Calculated properties

rMS-RPBEl gives a neutral Se vacancy (next to 2 Cd, 1 Hg and 1 Zn) in Cd3HgZn2Se6 (space group Cm) (36-atom cell) a computed widest gap in the density of states around E$_F$ of 1.230 eV and a computed energy gap between occupied and unoccupied states of 1.230 eV.

WC predicts that BiHf$_{18}$Si$_{11}$ (space group Amm2, #38) has a DOS near E$_F$ (about ±0.4 eV) of 0.647 states/eV per atom.

r2SCAN+rVV10 gives the (010) surface of MnAlB (space group C2/m) (8.7 Å film) (remark: doubtful: it includes the strain energy of another functional's geometry) a specific surface energy of 2.31 J m⁻².

PET-OMat-S (machine-learned potential) predicts that a neutral N interstitial in FePd7 (space group Fm-3m) (32-atom cell, Fe-rich) has a formation energy E$_f$ of 1.25 eV.

HISS gives the AlMoTiC(11$\bar{2}$0) surface (space group P6$_3$mc, #186) (7.5 Å film) a computed bandgap energy of 0.00 eV.

r2SCAN gives the point defect Sb$_{\mathrm{As}}$ in Sc$_4$AsSe$_3$ (space group I4/mmm, #139) (1 in 4) a DOS near E$_F$ (about ±0.4 eV) of 0.525 states/eV per atom.

r2SCAN gives CdHfO3 (space group Pnma) a mean atomic volume of 12.4 Å^3/atom.

PBEsol predicts that the (100) surface of UAs2 (space group P4/nmm) (9.8 Å film) has a mean nearest-neighbor separation of 2.750 Å, a slab thickness d between the centres of the outermost atoms of 7.792 Å and a closest atom–atom distance of 2.715 Å.

GAM predicts that the La$_6$PAs$_5$(010) surface (space group C2/m, #12) (12.9 Å film) (remark: doubtful: it includes the strain energy of another functional's geometry) has a specific surface energy of 0.90 J m⁻².

SevenNet-l3i5 (machine-learned potential) predicts that the neutral point defect Al$_{\mathrm{Ir}}$ in Al$_2$Cu$_2$NiIrTi$_2$ (space group P$\bar{4}$m2, #115) (32-atom cell, from the pure elements) has a formation energy E$_f$ of 2.23 eV.

r2SCAN predicts that Ga$_2$Zn$_2$Pt$_2$Sc (space group R$\bar{3}$m, #166) has a DOS near E$_F$ (about ±0.4 eV) of 0.394 states/eV per atom.

r2SCAN gives the neutral point defect Pd$_{\mathrm{Pt}}$ (next to 8 Fe and 4 Pt) in PdPt$_4$Fe$_5$ (space group C2/m, #12) (30-atom cell, from the pure elements) (remark: doubtful: it includes the strain energy of another functional's geometry) a formation energy E$_f$ of 0.36 eV.